Calculated properties

RPBE predicts that Sn at the coincidence interface of Mo(110) with TiN(001) (one solute atom per 0.84 nm², matched at 12:10 surface cells, rotated by 26.2°, TiN strained by -1.9% and -4.1%) (remark: the same calculation in r2SCAN missed its lab check; an idealized interface, with no sites tried inside the TiN; the fracture surfaces are metastable) has a Rice-Wang change in the work of separation per solute atom (negative if embrittling) (solute on the TiN fracture surface) of 0.73 eV.
CCSD(T)//ωB97X-D3(BJ) predicts that the gas-phase dissociative electron attachment e⁻ + CHFBr → CHBr + F⁻ (remark: not checked against measurements; a ground state's spin is unsure; spin-contaminated) has a thermochemical threshold energy at 0 K of 1.42 eV.
transition-state theory on r2SCAN+rVV10 predicts that the reaction [C2H3O2]* + Mo(PhEt)2 → [C2H3O2]Mo(PhEt)* + PhEt (Mo(PhEt)2 = bis(ethylbenzene)molybdenum) at a full inhibitor layer of acetic acid (bound by AcOH → C2H3O2* + ½ H2; 5.6 per nm²), less one molecule per cell, on bare TiN(100) slab (1.78 nm² surface unit cell, gas-phase pressure of 10 Pa) (remark: not checked against measurements; from a constrained structure, not a true saddle; with estimated vibrations) has a log10 of the net rate per site in s⁻¹, ignoring competing reactions (150 °C) of -29.6, a log10 of the net rate per site in s⁻¹, ignoring competing reactions (250 °C) of -24.3 and a log10 of the net rate per site in s⁻¹, ignoring competing reactions (350 °C) of -20.7.
r2SCAN+rVV10 predicts that a C atom (bonded to 3 H and Si; one of 3 alike) of intact adsorbed SiMe3(OMe) on bare Rh(111) (coverage 1.01 per nm²) has a shortest bond length C-H of 1.09 Å, a longest bond length C-H of 1.11 Å, a bond length C-Si of 1.85 Å and a height above the adsorbate-free surface's top heavy atom of 3.0 Å.
HSE06-D3(BJ)//r2SCAN+rVV10 with a CCSD(T) cluster correction predicts that the etch step (*O)2SiF2 + MeOH(g) → (*O)SiF2(OCH3) + *OH (MeOH breaking the Si-O back bond; once the site has reacted with 1 HF) on amorphous SiO2 with 4.1 OH per nm² (at the Si that starts bonded to F at 1.57, F at 1.58, O at 1.59 and O at 1.61 Å, whose 1.61 Å bond breaks, 1.45 nm² cell) (remark: r2SCAN+rVV10 missed its lab check on barriers; a higher saddle may lie on the way; one patch of a glass that a learned potential made; one site of one small amorphous model; the surface is metastable, as it has a lower form) has an activation barrier (from the adsorbed state) of 1.73 eV, a transition-state energy (relative to the separated reactants) of 0.89 eV and a reverse barrier of 1.23 eV.
HSE06 (relaxed in HSE06) predicts that the F dopant at the O site of amorphous In-Ga-O with cation ratio In:Ga = 3:1 (O site originally coordinated by two Ga (1.89, 1.98 Å) and two In (2.15, 2.45 Å), Fermi level at the CBM, relative to ½F<sub>2</sub> and ½O<sub>2</sub>) (remark: a learned potential made the glass; not checked against measurements; one site in one model) has a formation energy (charge +1) of -1.00 eV and a formation energy (charge -1) of 2.12 eV.
rev-vdW-DF2 gives Al(CH3)Cl adsorbed on Al-terminated Al3Ti(110) a shortest bond from adsorbate Al to surface Ti of 2.68 Å, a shortest bond from adsorbate Al to surface Al of 2.84 Å, a shortest bond from adsorbate Cl to surface Al of 2.38 Å, a Al-C bond length within the adsorbate of 1.97 Å, a C-H bond length within the adsorbate of 1.10 Å and a Al-Cl bond length within the adsorbate of 2.40 Å.
r²SCAN predicts that the (Mg<sub>Al</sub> + C<sub>Al</sub>) complex in α-aluminum(III) oxide in R-3c (net charge 0 e) (remark: such values missed their lab check) has an initial-state O 1s binding-energy shift from the perfect crystal (one atom 0.9 Å from the defect's centre) of 2.19 eV, an initial-state O 1s binding-energy shift from the perfect crystal (one atom 1.9 Å from the defect's centre) of 2.47 eV, an initial-state O 1s binding-energy shift from the perfect crystal (one atom 2.0 Å from the defect's centre) of -0.33 eV, an initial-state O 1s binding-energy shift from the perfect crystal (one atom 2.2 Å from the defect's centre) of -0.39 eV, an initial-state O 1s binding-energy shift from the perfect crystal (one atom 2.7 Å from the defect's centre, the lower in value of 2 sorts there) of -0.24 eV and an initial-state O 1s binding-energy shift from the perfect crystal (one atom 2.7 Å from the defect's centre, the higher in value of 2 sorts there) of 2.61 eV.
r2SCAN+rVV10 with HSE06 band edges gives Cu on As's site in As2Se3 in C2/m (on the 4i site with 6 Se neighbours at a mean 2.68 Å) (remark: less sure for a partly filled d or f shell; a charge may not be stable; this method missed its lab check) a transition level above valence band (+2/0) of 0.16 eV and a transition level below conduction band (+2/0) of 0.90 eV.
r²SCAN predicts that a periodically ordered alloy containing 1 Fe_Ga per 8 Ga lattice sites in gallium mononitride (GaN) in P6<sub>3</sub>mc (wurtzite phase, neutral Ga<sub>7</sub>FeN<sub>8</sub> cell with P3m1 symmetry, under uniaxial tensile stress in the [0001] direction) has a volume change (at 13.9% tensile strain) of 10.4 %, a volume change (at 15% tensile strain) of 11.6 %, a volume change (at 15.6% tensile strain) of 12.2 %, a volume change (at 16.2% tensile strain) of 13.0 % and a volume change (at 17.5% tensile strain) of 14.7 %.
PBEsol on r2SCAN geometries gives W on Ti's site in amorphous Ti42Si8N50 (mean over sites) (remark: not checked against measurements; a learned potential made the glass) a substitution energy (against bulk W and bulk Ti) of 2.54 eV.
HSE06 gives the tellurium–vacancy pair moving on the germanium sublattice in germanium-I (path: the lowest for long-range travel, charge -2) (remark: the same calculation in r2SCAN missed its lab check) a migration volume (positive if pressure raises the barrier) of -0.5 Å³, a slope of the migration barrier with tensile biaxial strain in the (001) plane (minimum over orientations) of -3 meV/%, a slope of the migration barrier with tensile biaxial strain in the (001) plane (maximum over orientations) of 13 meV/%, a slope of the migration barrier with tensile strain under uniaxial stress along [110] (minimum over orientations) of -27 meV/% and a slope of the migration barrier with tensile strain under uniaxial stress along [110] (maximum over orientations) of 26 meV/%.
HSE06 predicts that a Ta<sub>Ge</sub> center in ordered Ge<sub>0.25</sub>Si<sub>0.75</sub> in P-4m2 (chemically ordered alloy) (remark: spin-orbit coupling matters here, and is left out; less sure for a partly filled d or f shell; this method missed its lab check) has a transition level above valence band (+1/0) of 0.22 eV, a transition level below conduction band (+1/0) of 0.71 eV, a transition level above valence band (0/-1) of 0.66 eV and a transition level below conduction band (0/-1) of 0.27 eV.
B2GP-PLYP-D3(BJ)//ωB97X-D3(BJ) gives the gas-phase dissociation H2S → SH + H (remark: not checked against measurements) a bond dissociation energy at 0 K of 3.73 eV.
PBE0-D3(BJ) on r2SCAN+rVV10 geometries gives the reaction Si-N + H2O → Si-OH + H-N of one molecule with one Si-N bond in hydrogenated amorphous silicon nitride (SiN:H) with 20% H (modelled as Si44N62H26) (at one 1.79 Å bond picked for a low transition state and for a low product, with the attacked Si bonded to 1 H and 3 N, and the leaving N to 1 H and 2 Si at angles of 109° and 136° to the bond) (remark: barely checked against measurements; the glass is a bond-switching model; probably about 0.2 eV too low, to judge by coupled cluster on molecules) an activation barrier (from the molecule's lowest state beside the bond) of 0.65 eV.
ωB97X-D3(BJ) predicts that gaseous WFCl2⁺ (triplet, cation of: dichlorofluorotungsten) (remark: a ground state's spin is unsure) has a W-F distance of 1.789 Å, a W-Cl distance (center to ligand) of 2.176 Å, a Cl-W-Cl angle of 108 degrees, a smallest Cl-W-F angle of 125 degrees and a largest Cl-W-F angle of 126 degrees.
r2SCAN+rVV10//rev-vdW-DF2 predicts that HCl(ads) → Cl(ads) + H(ads) on Ir(111) with 6.8 Cl atoms per nm² preadsorbed (slab area 1.03 × 10⁻¹⁴ cm² per cell) (remark: the same calculation in rev-vdW-DF2 missed its lab check on clean surfaces' barriers) has a reverse activation barrier from the separately adsorbed products of 0.96 eV.
ωB97M(2)//PBE0-D3(BJ) predicts that the gas-phase reaction Hf(OMe)4 + HF → HfF(OMe)3 + MeOH (remark: not checked against measurements) has a reaction enthalpy at 298 K of -45.5 kJ/mol.
ωB97M(2)//PBE0-D3(BJ) gives the gas-phase reaction CH2CO → CH2 + CO (remark: not checked against measurements) a reaction enthalpy at 298 K of 330.1 kJ/mol.
r2SCAN+rVV10 predicts that an unsupported 6-cation-layer Hf<sub>0.5</sub>Zr<sub>0.5</sub>O<sub>2</sub> (010) slab cleaved from the antipolar Pbca phase (indexed on a 10.0 × 5.2 × 5.1 Å cell, Hf and Zr in alternate planes, in-plane lattice relaxed, with areas as cut, bare) (remark: not checked against measurements) has an effective coordination number in cation layer 1 (counted from the face with the higher vacuum level) of 5.1, an effective coordination number in cation layer 2 (counted from the face with the higher vacuum level) of 6.8, an effective coordination number in cation layer 3 (counted from the face with the higher vacuum level) of 6.9, an effective coordination number in cation layer 4 (counted from the face with the higher vacuum level) of 6.8, an effective coordination number in cation layer 5 (counted from the face with the higher vacuum level) of 6.8 and an effective coordination number in cation layer 6 (counted from the face with the higher vacuum level) of 5.0.
r2SCAN on HSE06 geometries predicts that the (Vac<sub>Zn</sub> + Al<sub>Zn</sub>) complex in wurtzite zinc monoxide in P6<sub>3</sub>mc (charge state +1, S = 1, approximately Cs symmetry) has a net spin on all the Al atoms of 0.00 electrons, a net spin on all the O atoms of 1.83 electrons and a net spin on all the Zn atoms of 0.17 electrons.
r²SCAN gives Sn at an Ti site in a-TiN (mean across local environments, one per site) (remark: not checked against measurements; a learned potential made the glass; some hops differ from the host atom's; sites were chosen for an easy hop of the host's atom) a binding energy to a neighbouring Ti vacancy (positive if they attract) of 0.37 eV and an activation energy of the vacancy hop relative to Ti's own (barrier difference less binding) of -1.04 eV.
ωB97M-V//ωB97X-D3(BJ) gives the gas-phase DEA reaction GeFBr + e⁻ → GeF + Br⁻ (remark: not checked against measurements) a thermochemical threshold energy at 0 K of 0.29 eV.
CCSD(T) with measured sublimation enthalpies and rev-vdW-DF2's formation energy of the solid gives the reaction 3 Ni(CH2CHCH2)Cp(g) + 1/2 [AlCl3]2(g) + 9/10 H2(g) → Ni3Al(s) + 24/5 CpH(g) + 3 HCl(g) a reaction enthalpy at 298 K of 2.54 eV.
HSE06 predicts that a Re<sub>Ta</sub> center in B-ditantalum pentoxide in C2/c has a distance from the Re atom to its nearest neighbour, O (charge -1) of 1.91 Å, a displacement of the Re atom from the lattice site (charge -1) of 0.12 Å, a distance from the Re atom to its nearest neighbour, O (charge -2) of 1.95 Å, a displacement of the Re atom from the lattice site (charge -2) of 0.27 Å, a distance from the Re atom to its nearest neighbour, O (charge -3) of 1.97 Å and a displacement of the Re atom from the lattice site (charge -3) of 0.35 Å.
PBEsol on HSE06 geometries predicts that a Nb<sub>i</sub> center in diamond cubic elemental silicon in Fd-3m (charge 0, spin 1/2, about C3v symmetry, nucleus: Si with 4 Si at 2.35 to 2.48 Å and 1 Nb at 2.74 Å, 2.74 Å from the atom with the most spin, mean of 3 alike) (remark: sensitive to the k-mesh; the isotropic part lacks core polarization) has an isotropic ²⁹Si hyperfine coupling a of -4.96 MHz and an axial ²⁹Si hyperfine coupling b (A∥ = a + 2b) of -7.11 MHz.
optB88-vdW//rev-vdW-DF2 gives the elementary step CCCC* → CCC* + C* on the silicon-terminated (011) surface of IrSi (indexed with b < a < c) (remark: the same calculation in rev-vdW-DF2 missed its lab check; the barrier may be too low, as DFT didn't follow the whole path) an activation barrier from the adsorbed reactant of 1.83 eV.
DD-r2SCAN gives a N<sub>i</sub> center in beta-trisilicon tetranitride (overall spin moment 0 μB when the defect charge is +1, 1 μB when it is 0) (remark: such values missed their lab check) a vertical emission energy if radiative (electron capture at charge +1) of 4.18 eV, a vertical photoionization energy (electron release from charge 0) of 6.43 eV, a vertical emission energy if radiative (hole capture at charge 0) of 0.52 eV and a vertical photoionization energy (hole release from charge +1) of 2.77 eV.
B3LYP-D4/C-PCM with no outer waters gives [Al(NH<sub>2</sub>OH)(OH)(H<sub>2</sub>O)<sub>4</sub>]²⁺(aq) (octahedral, singlet, ligand bound by 1 O on N, protonated at amine N; ligand, in any protonation state: hydroxylamine) a bond length from Al to the ligand's O on N of 1.866 Å, a bond length from Al to hydroxide of 1.786 Å, a shortest bond length from Al to water of 1.945 Å and a longest bond length from Al to water of 1.974 Å.
HSE06 gives Cd on Ge's site in α-GeTe in R3m a distance from the Cd atom to its nearest neighbour, Te (charge 0) of 2.88 Å and a displacement of the Cd atom from the lattice site (charge 0) of 0.06 Å.
r2SCAN on r2SCAN+rVV10 geometries gives one He atom in C<sub>96</sub>H<sub>54</sub> model of a-C:H at 36 at% H (energetically preferred site in one glass model, centered 2.77 Å from the nearest atom of the unperturbed network, closest approach He–H at 2.77 Å) (remark: not checked against measurements; the glass is a bond-switching model) a solution energy (from the free gas, negative if bound) of 0.00 eV.
HSE06 ΔSCF on r2SCAN+rVV10 geometries gives a C atom (in C4H10AlO; bonded to 3 H and Al) of the adsorbed product of the step N-H* + AlMe2(OiPr) → N-AlMe(OiPr)* + CH4 on (10-10) surface of AlN with one NH<sub>2</sub> group bound to each outermost aluminum atom and one hydrogen atom to each outermost nitrogen atom (surface concentration Γ = 1.08 nm⁻²) (remark: not checked against measurements; the product may have lower forms) a core-level C 1s binding-energy shift (relative to C bonded to 3 H and Al in gaseous AlMe2(OiPr)) of -1.67 eV.